Computed values

Within DFT-r2SCAN, a (110) slab of MgZrRuRh (space group F-43m, cubic) (8.9 Å slab) is found to have a mean nearest-neighbor separation of 2.656 Å, a slab thickness between the outermost nuclei of 7.078 Å and a minimum nearest-neighbour distance of 2.630 Å.

Within DFT-PBEsol, a film with its surfaces parallel to the (10-10) planes of Mg5Bi (film thickness ca. 8 Å, Miller–Bravais indices {11-20} in the hexagonal parent, Al substitution at the outermost Mg positions) is found to have a mean nearest-neighbor separation of 2.904 Å, a height difference Δz between the highest and lowest atoms of 6.732 Å and a nearest-neighbour distance from a substitution site to the rest of the slab of 2.814 Å.

A (11-20) slab of BaCaAu2As2 (space group P-3m1, trigonal) (4.5 Å slab) was studied in DFT-PBEsol, where its mean nearest-neighbor separation equals 2.676 Å, its slab thickness between the outermost nuclei equals 2.420 Å and its minimum nearest-neighbour distance equals 2.505 Å.

A (100) slab of La2NiGaSi2 (space group Imm2, orthorhombic) (4.1 Å slab) was studied in DFT-r2SCAN, where its mean nearest-neighbor separation equals 2.564 Å, its slab thickness between the outermost nuclei equals 3.058 Å and its minimum nearest-neighbour distance equals 2.302 Å.